According to transition-state theory on rev-vdW-DF2//r2SCAN+rVV10, the reaction F* + RuO4 → RuO4F* (bound by one of its O in the place of that F) on a-SiO2 with 4.1 F/nm² (in-plane cell area 1.45 nm², pressure of the gas 10 Pa) (remark: this method missed its lab check on sticking probabilities; one patch of a glass that a learned potential made; the product can fall back, so it assumes a further step that takes 1 s; the product is barely a minimum; the saddle may be that of another motion; the slab has a lower form; with estimated vibrations) has a log10 of the net rate per site in s⁻¹ at 150 °C, for this reaction in the absence of competing ones of -26.8, a log10 of the net rate per site in s⁻¹ at 250 °C, for this reaction in the absence of competing ones of -24.1, a log10 of the net rate per site in s⁻¹ at 350 °C, for this reaction in the absence of competing ones of -22.2 and a log10 of the net rate per site in s⁻¹ at 450 °C, for this reaction in the absence of competing ones of -20.9.